Calculated properties

crystal, system, functional, result
ligand redistribution PtHF5(g) + BH3(g) → PtH2F4(g) + BH2F(g), -, ωB97X-D3(BJ), distance between the newly bonded Pt and H atoms in the first product 2.15 Å; Mayer bond order between the newly bonded Pt and H atoms in the first product 0.00; net atomic charge of Pt in the first product by Hirshfeld partitioning 0.69 e; length of the newly formed B–F bond in the second product 1.32 Å; Mayer bond order (MBO) of the newly formed B–F bond in the second product 1.21; Hirshfeld charge on B in the second product 0.26 e
the gas-phase ligand exchange PtH(CH3)(cod) + SiH4 → PtH2(cod) + SiH3CH3, "cod: 1,5-cyclooctadiene", ωB97X-D3(BJ), distance between the newly bonded Pt and H atoms in the first product 1.59 Å; Mayer bond order between the newly bonded Pt and H atoms in the first product 0.91; net atomic charge of Pt in the first product by Hirshfeld partitioning 0.17 e; length of the newly formed Si–C bond in the second product 1.87 Å; Mayer bond order (MBO) of the newly formed Si–C bond in the second product 1.10; Hirshfeld charge on Si in the second product 0.31 e